Simulation summary

| Formula | Space group | System | Method | Remark | Result |
|---|---|---|---|---|---|
| BaGaAlSe$_4$ | P4/nbm, #125 | - | r2SCAN | - | density 4.450 g/cm^3; average nearest-neighbor distance ⟨d$_{NN}$⟩ 2.549 Å; unit-cell edge length a 8.117 Å; c-axis length 6.229 Å; average distance from Se to its 2 nearest neighbors 2.413 Å |
| In$_3$Ga$_5$Se$_4$S$_4$ | P3m1, #156 | Se-site I (site 4 of 4), 1 of 12 replaced | vdW-DF-C09 | doubtful: it includes the strain energy of another functional's geometry | substitutional energy 1.15 eV |